Calculated properties

hydrogen interstitial (H_i) in low-density amorphous InGaZnO4, density 4.75 g/cc, N = 168 atoms, sample 5, EF − E_CBM = 0, with respect to ½H2; HISS (remark: a learned potential made the glass; not checked against measurements); ΔEf of the most stable configuration among the sites, q = +1: -0.56 eV; lowest formation energy over sites at charge -1, considering only hydride configurations at -1: -0.30 eV; formation energy E_f at the most favorable site for OH with two neighboring trapped electrons at charge -1: -0.42 eV